DFT results

When Cu3PO4 (P-43m) is calculated with r2SCAN, the absorption of a small sphere in water (400 to 700 nm) is 5.6 μm²/μm³ and the absorption of a small sphere in water (700 to 1350 nm) is 2.7 μm²/μm³. When tetragonal PdCaBN (P4/nmm) is calculated with r2SCAN, the absorption of a small sphere in water (400 to 700 nm) is 14 μm²/μm³ and the absorption of a small sphere in water (700 to 1350 nm) is 9.9 μm²/μm³. When tetragonal Pd8Mg (I4/mmm) is calculated with r2SCAN, the absorption of a small sphere in water (400 to 700 nm) is 17 μm²/μm³ and the absorption of a small sphere in water (700 to 1350 nm) is 3.5 μm²/μm³. When tetragonal SnAgPd (P4/nmm) is calculated with r2SCAN, the absorption of a small sphere in water (400 to 700 nm) is 21 μm²/μm³ and the absorption of a small sphere in water (700 to 1350 nm) is 4.0 μm²/μm³. When monoclinic Pt2Mg3Ca2 (C2/m) is calculated with r2SCAN, the absorption of a small sphere in water (400 to 700 nm) is 33 μm²/μm³ and the absorption of a small sphere in water (700 to 1350 nm) is 4.6 μm²/μm³. When orthorhombic Sn3IrLa4 (Pmm2) is calculated with r2SCAN, the absorption of a small sphere in water (400 to 700 nm) is 15 μm²/μm³ and the absorption of a small sphere in water (700 to 1350 nm) is 6.9 μm²/μm³. When tetragonal ordered Ba0.5Sr0.5Zn (P4/mmm) is calculated with r2SCAN, the absorption of a small sphere in water (400 to 700 nm) is 38 μm²/μm³ and the absorption of a small sphere in water (700 to 1350 nm) is 6.9 μm²/μm³. When rhombohedral La8Sb3PTe4 (R-3m) is calculated with r2SCAN+rVV10, the absorption of a small sphere in water (400 to 700 nm) is 9.5 μm²/μm³ and the absorption of a small sphere in water (700 to 1350 nm) is 15 μm²/μm³. When Sr2ZnAl2 (Immm) is calculated with r2SCAN, the absorption of a small sphere in water (400 to 700 nm) is 19 μm²/μm³ and the absorption of a small sphere in water (700 to 1350 nm) is 4.1 μm²/μm³. We ran r2SCAN on orthorhombic GaTi3O (Cmcm) and found that its absorption of a small sphere in water (400 to 700 nm) is 15 μm²/μm³ and its absorption of a small sphere in water (700 to 1350 nm) is 5.7 μm²/μm³. We ran r2SCAN on Rh4Ge3Si (Pm) and found that its absorption of a small sphere in water (400 to 700 nm) is 10 μm²/μm³ and its absorption of a small sphere in water (700 to 1350 nm) is 4.8 μm²/μm³. We ran r2SCAN on monoclinic Nb6P2N (C2/m) and found that its absorption of a small sphere in water (400 to 700 nm) is 11 μm²/μm³ and its absorption of a small sphere in water (700 to 1350 nm) is 4.5 μm²/μm³. We ran r2SCAN on Au7Al (Fm-3m) and found that its absorption of a small sphere in water (400 to 700 nm) is 25 μm²/μm³ and its absorption of a small sphere in water (700 to 1350 nm) is 2.4 μm²/μm³. When tetragonal CoLa2CaSr (P4/mmm) is calculated with r2SCAN, the absorption of a small sphere in water (400 to 700 nm) is 26 μm²/μm³ and the absorption of a small sphere in water (700 to 1350 nm) is 6.7 μm²/μm³. When orthorhombic AlCrW2 (Immm) is calculated with r2SCAN, the absorption of a small sphere in water (400 to 700 nm) is 8.0 μm²/μm³ and the absorption of a small sphere in water (700 to 1350 nm) is 2.9 μm²/μm³. When monoclinic Th4Ge3N2 (C2/m) is calculated with r2SCAN, the absorption of a small sphere in water (400 to 700 nm) is 12 μm²/μm³ and the absorption of a small sphere in water (700 to 1350 nm) is 4.5 μm²/μm³. We ran r2SCAN on tetragonal AgRuSr2N (P4/mmm) and found that its absorption of a small sphere in water (400 to 700 nm) is 30 μm²/μm³ and its absorption of a small sphere in water (700 to 1350 nm) is 7.2 μm²/μm³. When Y2IrAg (P4/mmm) is calculated with r2SCAN, the absorption of a small sphere in water (400 to 700 nm) is 26 μm²/μm³ and the absorption of a small sphere in water (700 to 1350 nm) is 7.9 μm²/μm³. When cubic RuVTa2 (Fm-3m) is calculated with r2SCAN, the absorption of a small sphere in water (400 to 700 nm) is 9.6 μm²/μm³ and the absorption of a small sphere in water (700 to 1350 nm) is 3.6 μm²/μm³. We ran r2SCAN on AgAuIn2 (Amm2) and found that its absorption of a small sphere in water (400 to 700 nm) is 8.6 μm²/μm³ and its absorption of a small sphere in water (700 to 1350 nm) is 2.1 μm²/μm³. We ran r2SCAN+U on trigonal WV2CsO8 (P-3m1) and found that its absorption of a small sphere in water (400 to 700 nm) is 2.2 μm²/μm³ and its absorption of a small sphere in water (700 to 1350 nm) is 9.6 μm²/μm³. We ran r2SCAN on hexagonal Pd2Y (P6/mmm) and found that its absorption of a small sphere in water (400 to 700 nm) is 13 μm²/μm³ and its absorption of a small sphere in water (700 to 1350 nm) is 6.4 μm²/μm³. We ran r2SCAN on tetragonal ordered Mg0.2Zn0.8Cu3 (P4/mmm) and found that its absorption of a small sphere in water (400 to 700 nm) is 29 μm²/μm³ and its absorption of a small sphere in water (700 to 1350 nm) is 0.72 μm²/μm³. We ran r2SCAN on orthorhombic Bi2Zr3Te (Cmcm) and found that its absorption of a small sphere in water (400 to 700 nm) is 13 μm²/μm³ and its absorption of a small sphere in water (700 to 1350 nm) is 4.0 μm²/μm³. We ran r2SCAN on tetragonal GaPt12Zr3 (P4/mmm) and found that its absorption of a small sphere in water (400 to 700 nm) is 7.9 μm²/μm³ and its absorption of a small sphere in water (700 to 1350 nm) is 2.0 μm²/μm³. When monoclinic Ga8Ag2Pd (C2/m) is calculated with r2SCAN, the absorption of a small sphere in water (400 to 700 nm) is 8.5 μm²/μm³ and the absorption of a small sphere in water (700 to 1350 nm) is 2.4 μm²/μm³. When orthorhombic Rh8SbTe2 (Immm) is calculated with r2SCAN, the absorption of a small sphere in water (400 to 700 nm) is 13 μm²/μm³ and the absorption of a small sphere in water (700 to 1350 nm) is 3.1 μm²/μm³. We ran r2SCAN on CaY3Rh8 (R3m) and found that its absorption of a small sphere in water (400 to 700 nm) is 14 μm²/μm³ and its absorption of a small sphere in water (700 to 1350 nm) is 2.7 μm²/μm³. When Zn6GaAl12 (R-3) is calculated with r2SCAN, the absorption of a small sphere in water (400 to 700 nm) is 3.5 μm²/μm³ and the absorption of a small sphere in water (700 to 1350 nm) is 1.2 μm²/μm³. We ran r2SCAN on MgCu3P2 (C2/m) and found that its absorption of a small sphere in water (400 to 700 nm) is 10 μm²/μm³ and its absorption of a small sphere in water (700 to 1350 nm) is 6.1 μm²/μm³. When rhombohedral Cu2IrBa (R-3m) is calculated with r2SCAN, the absorption of a small sphere in water (400 to 700 nm) is 15 μm²/μm³ and the absorption of a small sphere in water (700 to 1350 nm) is 5.0 μm²/μm³. When LaCuIn4 (Cmcm) is calculated with r2SCAN, the absorption of a small sphere in water (400 to 700 nm) is 13 μm²/μm³ and the absorption of a small sphere in water (700 to 1350 nm) is 3.7 μm²/μm³.